Calculations on an ordered monolayer of the carboxylic acid C5H10O2 (R-COOH → RCOO* + ½ H2, R = butyl) on bare Ta(110) (5.21 molecules per nm², 2 per cell) with rev-vdW-DF2 (remark: a carboxylate has bent over, and binds through its carbon too) yield a mean number of bonds to the surface of 8 per molecule.
Calculations on an ordered monolayer of the carboxylic acid C7HF5O2 (R-COOH → RCOO* + ½ H2, R = pentafluorophenyl) on (111) face of bare nickel (3.85 molecules/nm², 2 per cell) with rev-vdW-DF2 yield a mean number of bonds to the surface of 2 per molecule and a mean bond length from the molecule's O to the surface's Ni of 1.93 Å.
Calculations on an ordered monolayer of the thiol C6HF5S (R-SH → RS* + ½ H2, R = pentafluorophenyl) on (0001) face of bare ruthenium (2.65 molecules/nm², 1 per cell) with rev-vdW-DF2 (remark: a ring has leant over, and binds through its carbons) yield a mean number of bonds to the surface of 7 per molecule, a mean bond length from the molecule's C to the surface's Ru of 2.18 Å, a bond length from the molecule's F to the surface's Ru of 2.29 Å and a mean bond length from the molecule's S to the surface's Ru of 2.52 Å.
With rev-vdW-DF2, we obtain for an ordered monolayer of the phosphonic acid C7H9O3P (R-PO(OH)2 → RPO3H* + H*, R = benzyl, H* on a surface anion) on adsorbate-free anatase TiO2(101) (2.58 molecules/nm², 1 per cell) (remark: protons moved, so the layer isn't quite the equation's product) a mean number of bonds to the surface of 2 per molecule and a mean bond length from the molecule's O to the surface's Ti of 1.93 Å.
Calculations on an ordered monolayer of the phosphonic acid C2H7O3P (R-PO(OH)2 → RPO3H* + ½ H2, R = ethyl) on (111) face of bare iridium (3.93 molecules/nm², 1 per cell) with rev-vdW-DF2 yield a mean number of bonds to the surface of 2 per molecule and a mean bond length from the molecule's O to the surface's Ir of 2.16 Å.
Calculations on an ordered monolayer of the carboxylic acid C7H6O2 (R-COOH → RCOO* + H*, R = phenyl, H* on a surface anion) on (001) face of bare monoclinic ZrO2 (2.48 molecules/nm², 2 per cell) with rev-vdW-DF2 (remark: includes a rearrangement of the surface) yield a mean number of bonds to the surface of 2 per molecule and a mean bond length from the molecule's O to the surface's Zr of 2.21 Å.
Calculations on an ordered monolayer of the carboxylic acid C7H6O2 (R-COOH → RCOO* + ½ H2, R = phenyl) on bare Re(0001) (3.81 molecules per nm², 2 per cell) with rev-vdW-DF2 (remark: a ring has leant over, and binds through its carbons) yield a mean number of bonds to the surface of 4.5 per molecule, a mean bond length from the molecule's O to the surface's Re of 2.11 Å and a mean bond length from the molecule's C to the surface's Re of 2.42 Å.
Calculations on an ordered monolayer of C6H6O (R-OH → RO* + H*, R = phenyl, H* on a surface anion) on pristine GaN(10-10) (3.04 molecules/nm², 1 per cell) with rev-vdW-DF2 yield a mean number of bonds to the surface of 1 per molecule and a bond length from the molecule's O to the surface's Ga of 1.90 Å.